Computed values

R-3 Y6WO12(11-20) on Ibam Ba2ZnAs2(110); r2SCAN+rVV10; ideal work of separation: 1.22 J/m²; shortest interatomic distance across the interface: 2.62 Å; interfacial dipole energy: -0.695 eV
two-layer V2O5 slab; r2SCAN+rVV10 (remark: this method failed a lab check: normal stiffness); out-of-plane interlayer force constant per unit area: 131 GPa/nm
Zr3GeO8 (101) grown on ZnO (11-20), fit 2; r2SCAN+rVV10; ideal work of separation: 1.88 J/m²; shortest interatomic distance across the interface: 1.94 Å; interfacial dipole energy: -0.479 eV
interface of AlSb0.5As0.5 with Al0.1875In0.8125As on InAs0.125P0.875(001); HSE06 + SOC; CBM of Al0.1875In0.8125As relative to AlSb0.5As0.5: -0.819 eV; VBM of AlSb0.5As0.5 relative to Al0.1875In0.8125As: -0.00157 eV; calculated band gap of AlSb0.5As0.5: 1.57 eV; calculated band gap of Al0.1875In0.8125As: 0.745 eV
Fm-3m Ca(111) on Pnma LaYO3(110); r2SCAN+rVV10; shortest interatomic distance across the interface: 2.23 Å; interfacial dipole energy: 2.17 eV
rhombohedral MoS2 (0001) grown on PbSe (111); r2SCAN+rVV10; ideal work of separation: 0.282 J/m²; shortest interatomic distance across the interface: 3.24 Å; interfacial dipole energy: 0.876 eV
Ima2 Sr2In2O5(100) on C2/m Ga2O3(100), fit 2; r2SCAN+rVV10 with HSE06 band edges; VBM of Sr2In2O5 relative to Ga2O3: 3.50 eV; CBM of Sr2In2O5 relative to Ga2O3: 1.63 eV
LaOCl (001) grown on K2S (110); r2SCAN+rVV10; ideal work of separation: 0.295 J/m²; shortest interatomic distance across the interface: 2.99 Å; interfacial dipole energy: 1.01 eV